DFT results

compound	space group	method	net magnetic moment μ [Bohr magnetons per atom]
BaMnIrO6	P-31c	r2SCAN+U	0.00